Simulation summary

The C<sub>N</sub> defect (site 1 of 2) in beta-Si<sub>3</sub>N<sub>4</sub> (on 1 of 16 sublattice sites) was studied in GGA-PBE, where its lattice constant a equals 7.700 Å, its lattice constant c equals 2.943 Å, its mean distance from the doped site to its 3 nearest neighbours equals 1.811 Å and its change in volume per atom equals 1.323 %.
Within GGA-PBEsol, Hf<sub>2</sub>Ge in I4/mcm is found to have a lattice constant a of 6.555 Å, a lattice constant c of 5.268 Å, a density of 12.61 g/cm³, a mean distance to the nearest neighbour of 2.748 Å and a shortest distance between two atoms of 2.634 Å. Measurements on it find a = 6.574, c = 5.361 Å (CuAl2 type).
Within GGA-PBEsol, Al substituting for Zn in spinel ZnGa2O4 in Fd-3m (1 in 4) is found to have a lattice constant a of 8.358 Å, a mean distance from the doped site to its 4 nearest neighbours of 1.836 Å and a change in volume per atom of 0.662 %.
hexagonal Na3Sb in P63/mmc was studied in r²SCAN, where its lattice constant a equals 5.327 Å and its lattice constant c equals 9.491 Å. Measurements on Na3Sb (P63/mmc) find a = 5.36, c = 9.5 Å (α, hexagonal).
Within GGA-PBEsol, the B<sub>C</sub> defect (next to 6 V) in V<sub>3</sub>WC<sub>4</sub> in Pm-3m (B doping level: 12.5%) is found to have a lattice constant a of 4.204 Å, a mean distance from the doped site to its 6 nearest neighbours of 2.168 Å and a change in volume per atom of 0.982 %.
As substituting for Si in A15 V3Si in Pm-3n (12.5% As) was studied in GGA-PBE, where its lattice constant a equals 4.706 Å, its mean distance from the doped site to its 12 nearest neighbours equals 2.657 Å and its change in volume per atom equals 0.260 %.
Within PBE+D3(BJ), In2SeS in Cm is found to have a lattice constant a of 16.54 Å, a lattice constant b of 3.961 Å and a lattice constant c of 12.32 Å.
Within LDA, the Pb<sub>Al</sub> defect (next to 2 As and 2 P) in Al<sub>4</sub>P<sub>3</sub>As in Amm2 (Pb doping level: 12.5%) is found to have a lattice constant a of 3.930 Å, a lattice constant b of 7.865 Å, a lattice constant c of 11.15 Å, a mean distance from the doped site to its 4 nearest neighbours of 2.626 Å and a change in volume per atom of 3.977 %.
Within GGA-PBEsol, KRbWCl<sub>6</sub> in F-43m is found to have a lattice constant a of 9.763 Å.
Ag<sub>3</sub>In<sub>4</sub> in Amm2 was studied in GGA-PBEsol, where its lattice constant a equals 3.366 Å, its lattice constant b equals 4.660 Å and its lattice constant c equals 18.79 Å.
Within GGA-PBEsol, Fe<sub>2</sub>InSb in P-6m2 is found to have a lattice constant a of 5.234 Å and a lattice constant c of 8.754 Å.
Ga<sub>4</sub>SeS<sub>3</sub> in P3m1 ((0001) biaxial strain, ε<sub>∥</sub> = -0.8%) was studied in rev-vdW-DF2, where its lattice constant a equals 3.620 Å and its lattice constant c equals 15.74 Å.